Simulation summary

Crystal	Symmetry	System	Functional	Result
Ag2SnTe2Se	Cmc21	temperature: 300	HSE06	lattice thermal conductivity along the most conductive direction at 300 K from the Boltzmann transport equation with HSE06 0.83 W m-1 K-1; κ_L,avg (300 K, isotopically pure, BTE, HSE06) 0.78 W m-1 K-1; proportion of heat-carrying phonon scattering due to 4-phonon interactions at 300 K (Peierls-Boltzmann equation, HSE06 hybrid functional) 27.1 %; phonon mean free path at 50% cumulative lattice thermal conductivity at 300 K (BTE, HSE06) 67.6 nm; HSE06 lattice thermal conductivity in the a direction at 300 K from the phonon BTE 0.76 W m-1 K-1; phononic thermal conductivity κ_ph parallel to the crystallographic b axis at 300 K from the BTE at the HSE06 level 0.74 W m-1 K-1
RuMo2Se4	P-1	temperature: 300	HSE06	lattice thermal conductivity along the most conductive direction at 300 K from the Boltzmann transport equation with HSE06 10.80 W m-1 K-1; κ_L,avg (300 K, isotopically pure, BTE, HSE06) 10.13 W m-1 K-1; proportion of heat-carrying phonon scattering due to 4-phonon interactions at 300 K (Peierls-Boltzmann equation, HSE06 hybrid functional) 2.0 %; phonon mean free path at 50% cumulative lattice thermal conductivity at 300 K (BTE, HSE06) 165.2 nm; HSE06 lattice thermal conductivity in the a direction at 300 K from the phonon BTE 10.35 W m-1 K-1; phononic thermal conductivity κ_ph parallel to the crystallographic b axis at 300 K from the BTE at the HSE06 level 10.35 W m-1 K-1
Ga1 O3 Si1	P-31m	temperature: 300	HSE06	lattice thermal conductivity along the most conductive direction at 300 K from the Boltzmann transport equation with HSE06 50.86 W m-1 K-1; κ_L,avg (300 K, isotopically pure, BTE, HSE06) 44.77 W m-1 K-1; proportion of heat-carrying phonon scattering due to 4-phonon interactions at 300 K (Peierls-Boltzmann equation, HSE06 hybrid functional) 2.3 %; phonon mean free path at 50% cumulative lattice thermal conductivity at 300 K (BTE, HSE06) 311.1 nm; HSE06 lattice thermal conductivity in the a direction at 300 K from the phonon BTE 50.86 W m-1 K-1; phononic thermal conductivity κ_ph parallel to the crystallographic b axis at 300 K from the BTE at the HSE06 level 50.86 W m-1 K-1
In1 S3 Sm1	Pmc2_1	-	HSE06	lattice thermal conductivity along the most conductive direction at 300 K from the Boltzmann transport equation with HSE06 3.92 W m-1 K-1
Ag2 Cd1 S2 Se2 Sn1	C2	-	HSE06	lattice thermal conductivity along the most conductive direction at 300 K from the Boltzmann transport equation with HSE06 1.19 W m-1 K-1
Bi1 In1 O3	Pna2_1	-	HSE06	lattice thermal conductivity along the most conductive direction at 300 K from the Boltzmann transport equation with HSE06 2.22 W m-1 K-1
O5 Te2	P2_1	temperature: 300	HSE06	lattice thermal conductivity along the most conductive direction at 300 K from the Boltzmann transport equation with HSE06 8.66 W m-1 K-1; κ_L,avg (300 K, isotopically pure, BTE, HSE06) 6.15 W m-1 K-1; proportion of heat-carrying phonon scattering due to 4-phonon interactions at 300 K (Peierls-Boltzmann equation, HSE06 hybrid functional) 10.6 %; phonon mean free path at 50% cumulative lattice thermal conductivity at 300 K (BTE, HSE06) 38.2 nm; HSE06 lattice thermal conductivity in the a direction at 300 K from the phonon BTE 6.85 W m-1 K-1; phononic thermal conductivity κ_ph parallel to the crystallographic b axis at 300 K from the BTE at the HSE06 level 8.66 W m-1 K-1
Ga2 Ge1 Mg1 N4	I-42m	-	HSE06	lattice thermal conductivity along the most conductive direction at 300 K from the Boltzmann transport equation with HSE06 91.94 W m-1 K-1